First-principles data

Compound & Space group & System & Method & Remark & Result \\
\hline
Ti2NbSi2 & P4/mbm & - & AM05 & - & electronic DOS in a window of about ±0.4 eV centered on the Fermi energy 0.501 states/eV per atom \\
SrMgZn$_{2}$Ge$_{2}$ & C2/m & - & DFT-PBEsol & - & electronic DOS in a window of about ±0.4 eV centered on the Fermi energy 0.215 states/eV per atom \\
Mg2AgHg3 & R-3m & - & rSCAN & - & electronic DOS in a window of about ±0.4 eV centered on the Fermi energy 0.305 states/eV per atom \\
MgY$_{2}$In & Immm & - & DFT-r2SCAN & - & electronic DOS in a window of about ±0.4 eV centered on the Fermi energy 0.633 states/eV per atom; ω$_{max}$(Γ) of the simulation cell 230.7 cm^-1 \\
TiAu2 & P2/m & - & r2SCAN+rVV10 & - & electronic DOS in a window of about ±0.4 eV centered on the Fermi energy 0.729 states/eV per atom; spin polarization near E$_{F}$ 29.71 %; highest spin moment of any atom 1.176 Bohr magnetons \\
NbZr3Ti2N6 & P-3m1 & - & DFT-HSE06 & - & electronic DOS in a window of about ±0.4 eV centered on the Fermi energy 0.333 states/eV per atom \\
half-Heusler CuMgSb & - & - & DFT-HSE06 & doubtful & electronic DOS in a window of about ±0.4 eV centered on the Fermi energy 0.082 states/eV per atom \\
MgTi2O4 & Fd-3m & +2% uniaxial strain along [001], other dimensions held & DFT-r2SCAN & - & electronic DOS in a window of about ±0.4 eV centered on the Fermi energy 0.611 states/eV per atom; strain-induced change in total energy 3.406 meV/atom; longitudinal stress in uniaxial tension (+) or compression (−) 4.994 GPa \\
Ir$_{2}$In$_{2}$B & C2/m & - & DFT-HSE06 & - & electronic DOS in a window of about ±0.4 eV centered on the Fermi energy 0.272 states/eV per atom \\
V$_{2}$MnIr$_{3}$ & P4/mmm & - & WC & - & electronic DOS in a window of about ±0.4 eV centered on the Fermi energy 1.221 states/eV per atom; spin polarization near E$_{F}$ -23.28 %; highest spin moment of any atom 3.324 Bohr magnetons \\
NiAs-type PtSn & P63/mmc & - & HISS & - & electronic DOS in a window of about ±0.4 eV centered on the Fermi energy 0.298 states/eV per atom \\
HfCu3SeS3 & R3m & - & AM05 & - & electronic DOS in a window of about ±0.4 eV centered on the Fermi energy 0.704 states/eV per atom; mixing enthalpy with respect to P-43m HfCu$_{3}$S$_{4}$ and P-43m HfCu$_{3}$Se$_{4}$ -3.473 meV/atom \\
MoSe$_{3}$ & Imma & - & DFT-r2SCAN & - & electronic DOS in a window of about ±0.4 eV centered on the Fermi energy 0.654 states/eV per atom; ω$_{max}$(Γ) of the simulation cell 273.9 cm^-1 \\
HfNbTiN$_{3}$ & P312 & - & optB86b-vdW & - & electronic DOS in a window of about ±0.4 eV centered on the Fermi energy 0.532 states/eV per atom \\
Ti$_{4}$Bi$_{2}$SbAs$_{5}$ & Pm & - & DFT-HSE06 & - & electronic DOS in a window of about ±0.4 eV centered on the Fermi energy 0.202 states/eV per atom; mixing enthalpy with respect to Fmm2 Ti$_{2}$BiSb$_{3}$ and Fmm2 Ti$_{2}$BiAs$_{3}$ 7.423 meV/atom \\
In₂CaBaN₂ & Imma & - & DFT-r2SCAN & - & electronic DOS in a window of about ±0.4 eV centered on the Fermi energy 0.175 states/eV per atom \\
TaZrN$_{2}$ & P-62m & using the TaNbN$_{2}$ cell parameters & DFT (LDA) & - & electronic DOS in a window of about ±0.4 eV centered on the Fermi energy 0.433 states/eV per atom \\
Pd$_{4}$Ag$_{4}$AlGa & Cmmm & - & DFT-HSE06 & - & electronic DOS in a window of about ±0.4 eV centered on the Fermi energy 0.231 states/eV per atom; ω$_{max}$(Γ) of the simulation cell 294.7 cm^-1; mixing enthalpy with respect to I4/mmm Pd$_{2}$Ag$_{2}$Al and I4/mmm Pd$_{2}$Ag$_{2}$Ga 0.057 meV/atom \\
Y$_{2}$CuAgSn & Pm & - & optB86b-vdW & - & electronic DOS in a window of about ±0.4 eV centered on the Fermi energy 0.686 states/eV per atom \\
Co$_{2}$NbSi$_{2}$ & Fmmm & - & r2SCAN-L & - & electronic DOS in a window of about ±0.4 eV centered on the Fermi energy 0.573 states/eV per atom \\
Zr$_{2}$Pd & Fmmm & - & DFT-HSE06 & - & electronic DOS in a window of about ±0.4 eV centered on the Fermi energy 0.547 states/eV per atom \\
VNbMoP$_{3}$ & R3 & - & optB86b-vdW & - & electronic DOS in a window of about ±0.4 eV centered on the Fermi energy 0.480 states/eV per atom \\
Ni$_{2}$CuIn & P4/mmm & - & DFT-r2SCAN & - & electronic DOS in a window of about ±0.4 eV centered on the Fermi energy 0.465 states/eV per atom \\
TaTi2Co9 & P-3m1 & - & r2SCAN+rVV10 & - & electronic DOS in a window of about ±0.4 eV centered on the Fermi energy 1.034 states/eV per atom \\